{"formula": "bare Cu(111)", "case": "surface Cu atom (bonded to 9 Cu, and to Sn of the adsorbate; 0.1 Å below the adsorbate-free surface's top heavy atom) beside reacted SnBr4 (split into Br2Sn (on Cu) and 2 × Br (on Cu)), coverage 1.14 per nm²", "xc": "r²SCAN ΔSCF on r²SCAN+rVV10 geometries", "remark": "its lab check passed, but had no case like this; other products may be lower", "core-level Cu 2p3/2 binding energy (from the Fermi level, calibrated to one measured line) [eV]": 933.02, "core-level Cu 2p3/2 binding-energy shift (relative to the substrate's own line) [eV]": 0.21, "initial-state part of the Cu 2p3/2 shift (relative to the substrate's own line) [eV]": 0.23, "final-state (screening) part of the Cu 2p3/2 shift (relative to the substrate's own line) [eV]": -0.02}